{"compound": "LaRbSe2", "space_group": "No. 166", "method": "HSEsol", "theoretical band gap [eV]": 2.92}